| crystal | space group | system | functional | remark | electron work function [eV] | lab value |
|---|---|---|---|---|---|---|
| tetragonal Mn2B (101) | I4/mcm | 8.0 Å thick film | revPBE | doubtful | 4.4 | - |
| MoSiC2 | P3m1 | (11-20) surface, 9.3 Å film | DFT-LDA | - | 4.8 | - |
| β-tin-type InSb (100) | - | 11.9 Å thick film | GGA-PBE | - | 4.4 | InSb (zincblende, F-43m): work function 4.8 eV (300 K) |
| PtGa | - | film, in (110) orientation,, roughly 10 angstroms thick | GGA-PBEsol | - | 4.8 | - |